Computed values

formula, space group, system, method, calculated direct gap Eg^dir [eV], experiment
SbSBr, Pnma, on the r2SCAN+rVV10 structure, HSE06, 2.57, "optical gap 2.2 eV (approximate, light absorption)"